Simulation summary

O/Ir(111) system at an applied strain of -4.9%
functional: RPA (GPAW)
ΔE_ads(O, θ = 1/4 ML): -1.41 eV
differential O adsorption energy from 1/4 to 1/2 ML: -0.912 eV
ΔE_ads(O, 1/2 → 1 ML): 0.426 eV

atomic oxygen on the Ru monolayer supported on Ir(111) at a strain of +10%
functional: PET-MAD (a learned potential)
ΔE_ads(O, θ = 1/4 ML): -4.74 eV
differential O adsorption energy from 1/4 to 1/2 ML: -3.79 eV
ΔE_ads(O, 1/2 → 1 ML): -2.96 eV
wavenumber of the perpendicular mode of adsorbed O at 1/4 ML: 402 cm-1

O on 2 ML Pt/Ag(111) under +4% strain
functional: PET-MAD (a learned potential)
ΔE_ads(O, θ = 1/4 ML): -2.83 eV
differential O adsorption energy from 1/4 to 1/2 ML: -2.39 eV
ΔE_ads(O, 1/2 → 1 ML): -1.52 eV
wavenumber of the perpendicular mode of adsorbed O at 1/4 ML: 349 cm-1

chemisorbed O on 1 ML Mg/W(110)
functional: PET-MAD (a learned potential)
ΔE_ads(O, θ = 1/4 ML): -5.21 eV
differential O adsorption energy from 1/4 to 1/2 ML: -5.66 eV
ΔE_ads(O, 1/2 → 1 ML): -3.01 eV
wavenumber of the perpendicular mode of adsorbed O at 1/4 ML: 281 cm-1

O on 2 ML Re/V(110) under +3% strain
functional: r²SCAN (our DFT code, free layers: 2, layers: 4)
ΔE_ads(O, θ = 1/4 ML): -3.94 eV
differential O adsorption energy from 1/4 to 1/2 ML: -3.20 eV

oxygen on a monolayer of Pd on Rh on Ir(111)
functional: the mean of r²SCAN and BEEF-vdW
ΔE_ads(O, θ = 1/4 ML): -0.988 eV
work-function change Δφ at 1/4 monolayer: 0.79 eV
surface–subsurface layer swap energy with adsorbed O: -0.11 eV/atom

O/Ti(0001)
functional: r²SCAN (our DFT code, free layers: 2, k points: 12, layers: 4)
ΔE_ads(O, θ = 1/4 ML): -6.39 eV
wavenumber of the perpendicular mode of adsorbed O at 1/4 ML: 473 cm-1

oxygen on W(110) at +1% strain
functional: r²SCAN (VASP)
ΔE_ads(O, θ = 1/4 ML): -4.37 eV
work-function change Δφ at 1/4 monolayer: -0.031 eV